BiNiTe in Pmn2₁ by r2SCAN with spin-orbit coupling -> mean spin splitting at the Fermi level in r2SCAN 88 meV
Y₄Ir₃Ge in Pmm2 by r2SCAN with spin-orbit coupling -> mean spin splitting at the Fermi level in r2SCAN 82 meV